Simulation summary

crystal & system & method & remark & result \\
\hline
GaAlAs2 in the P-4m2 structure with 12.5% C occupancy of the Ga sublattice (1.4×10²¹ cm⁻³) & ordered alloy, periodic array of neutral dopants, at the undoped r2SCAN lattice, no spin-orbit coupling & TASK on r2SCAN geometries & not checked against measurements; its carriers are neither clearly free nor bound & dopant-induced VB edge shift (host-core reference) 0.000 eV; unfolded weight at the valence band edge E_v 94 %; percentage contribution of carbon to the valence band maximum (VBM) 1.0 %; valence band edge spin splitting (minority minus majority) 0.026 eV \\
2H-WSe2 (P63/mmc) with P on 2.08% of the Se sites (6.7×10²⁰ cm⁻³) & bulk layered crystal, periodic array of neutral dopants, at the undoped r2SCAN+rVV10 lattice, no spin-orbit coupling & TASK on r2SCAN+rVV10 geometries & not checked against measurements & dopant-induced VB edge shift (host-core reference) 0.132 eV; unfolded weight at the valence band edge E_v 89 %; percentage contribution of phosphorus to the valence band maximum (VBM) 5.4 %; shift of the conduction band minimum on doping, referenced to the host atomic cores 0.032 eV; spectral weight retained by the conduction band edge 98 %; percentage contribution of phosphorus to the conduction band minimum (CBM) 0.2 % \\
In-site-doped InP (F-43m) with 3.1×10²⁰ B atoms per cm³ (1.56% of that sublattice) & periodic array of neutral dopants, at the undoped r2SCAN+rVV10 lattice, no spin-orbit coupling & TASK on r2SCAN geometries & not checked against measurements & dopant-induced VB edge shift (host-core reference) 0.001 eV; unfolded weight at the valence band edge E_v 98 %; percentage contribution of boron to the valence band maximum (VBM) 0.1 %; shift of the conduction band minimum on doping, referenced to the host atomic cores -0.137 eV; spectral weight retained by the conduction band edge 83 %; percentage contribution of boron to the conduction band minimum (CBM) 2.9 % \\
Ga-site-doped GaSb (F-43m) with 5.5×10²⁰ Ca atoms per cm³ (3.12% of that sublattice) & periodic array of neutral dopants, at the undoped r2SCAN+rVV10 lattice, site symmetry 3m, no spin-orbit coupling & LAK on r2SCAN geometries & not checked against measurements; another form is close in energy, and other methods may prefer it & dopant-induced VB edge shift (host-core reference) 0.133 eV; unfolded weight at the valence band edge E_v 87 %; percentage contribution of calcium to the valence band maximum (VBM) 0.6 %; shift of the conduction band minimum on doping, referenced to the host atomic cores 0.074 eV; spectral weight retained by the conduction band edge 88 %; percentage contribution of calcium to the conduction band minimum (CBM) 0.1 % \\
anatase TiO2 (I41/amd) with Ta on 1.56% of the Ti sites (4.6×10²⁰ cm⁻³) & periodic array of neutral dopants, at the undoped r2SCAN lattice, no spin-orbit coupling & LAK on r2SCAN geometries & not checked against measurements & dopant-induced VB edge shift (host-core reference) -0.026 eV; unfolded weight at the valence band edge E_v 100 %; percentage contribution of tantalum to the valence band maximum (VBM) 0.0 %; shift of the conduction band minimum on doping, referenced to the host atomic cores 0.009 eV; spectral weight retained by the conduction band edge 100 %; percentage contribution of tantalum to the conduction band minimum (CBM) 0.6 % \\
AlP (F-43m) with C on 6.25% of the P sites (1.5×10²¹ cm⁻³) & periodic array of neutral dopants, at the undoped r2SCAN lattice, no spin-orbit coupling & HSE06 on r2SCAN geometries & not checked against measurements & dopant-induced VB edge shift (host-core reference) 0.175 eV; unfolded weight at the valence band edge E_v 98 %; percentage contribution of carbon to the valence band maximum (VBM) 4.0 %; shift of the conduction band minimum on doping, referenced to the host atomic cores 0.116 eV; spectral weight retained by the conduction band edge 98 %; percentage contribution of carbon to the conduction band minimum (CBM) 1.9 % \\
Se-site-doped ZnSe (F-43m) with 3.4×10²⁰ Cl atoms per cm³ (1.56% of that sublattice) & periodic array of neutral dopants, at the undoped r2SCAN lattice, no spin-orbit coupling & r²SCAN & not checked against measurements & dopant-induced VB edge shift (host-core reference) -0.028 eV; unfolded weight at the valence band edge E_v 96 %; percentage contribution of chlorine to the valence band maximum (VBM) 0.2 %; shift of the conduction band minimum on doping, referenced to the host atomic cores -0.056 eV; spectral weight retained by the conduction band edge 99 %; percentage contribution of chlorine to the conduction band minimum (CBM) 0.8 % \\
C-doped GaSb (F-43m, 6.25% of Sb sites substituted, 1.1×10²¹ cm⁻³) & periodic array of neutral dopants, at the undoped r2SCAN+rVV10 lattice, no spin-orbit coupling & r²SCAN & not checked against measurements & dopant-induced VB edge shift (host-core reference) 0.008 eV; unfolded weight at the valence band edge E_v 91 %; percentage contribution of carbon to the valence band maximum (VBM) 2.4 %; shift of the conduction band minimum on doping, referenced to the host atomic cores -0.443 eV; spectral weight retained by the conduction band edge 80 %; percentage contribution of carbon to the conduction band minimum (CBM) 5.2 % \\